| crystal | space group | system | method | remark | result | experiment |
|---|---|---|---|---|---|---|
| 2H-silicon carbide | - | neutral vacancy on the Si sublattice, 36-atom supercell, Si-rich conditions | DFT-r2SCAN | doubtful: it includes the strain energy of another functional's geometry | formation energy 8.0 eV | - |
| bcc iron | Im-3m | substitutional Li, Li doping level: 6.25% | DFT-PBE | - | density of states within about 0.4 eV of the Fermi level 0.979 states/eV per atom; spin polarisation near the Fermi level 9.76 %; net spin moment of the cell 33.15 μB; largest spin moment on one atom 2.337 μB | - |
| anatase titanium dioxide (1 1 0) | I4_1/amd | t_film = 4.0 Å | DFT-PBEsol | - | surface energy 1.6 J/m² | TiO2 (anatase, I41/amd): mean surface energy 0.7 J/m² |
| tetragonal Al3As2P | I-4m2 | - | HSE06@PBE | - | theoretical widest gap near the Fermi level 2.107 eV; theoretical gap between filled and empty levels 2.107 eV | - |
| MgCd2SeTe2 | P3m1 | Bi substituting for Te (next to 4 Cd), 1 in 8 | LAK | doubtful: the moment doesn't fit the electron count, so bands are partly filled on this k-mesh | net spin moment of the cell 0.778 μB; largest spin moment on one atom 0.356 μB | - |
| CaBeTiPb2 | P4/nmm | - | DFT-r2SCAN | - | net magnetic moment 0.4 μB per atom | - |
| r-boron nitride | R3m | freestanding sheet, 4L | rev-vdW-DF2 | - | cleavage energy 0.4 J/m² | - |
| B11 AgZr | - | neutral vacancy on the Ag sublattice, 32 atoms/cell | DFT-PBEsol | - | density of states within about 0.4 eV of the Fermi level 0.575 states/eV per atom | - |